1. gas-phase dissociation SiCl2(thf)⁻ (in loosely held pieces) → SiCl2⁻ + THF, thf: tetrahydrofuran: ωB97M-V//ωB97X-D3(BJ) (remark: not checked against measurements) dissociation energy at 0 K 0.34 eV
2. gas-phase dissociation SiCpH⁻ (rearranged) → SiCp⁻ (rearranged) + H: ωB97M-V//ωB97X-D3(BJ) (remark: not checked against measurements; a ground state's spin is unsure) dissociation energy at 0 K 2.89 eV
3. gas-phase dissociation n-C3F7OCH3⁺ (in loosely held pieces) → CF3CF2CF2OCH2⁺ + H, parent molecule: heptafluoropropyl methyl ether: ωB97M-V//ωB97X-D3(BJ) (remark: not checked against measurements) dissociation energy at 0 K 1.28 eV
4. gas-phase dissociation Co(C2Me2)(CO)(NO)⁻ → Co(C2Me2)(CO)⁻ + NO, C2Me2: 2-butyne: ωB97M-V//ωB97X-D3(BJ) (remark: not checked against measurements; the double hybrid and the other functionals disagree; spin-contaminated; a ground state's spin is unsure) dissociation energy at 0 K 1.78 eV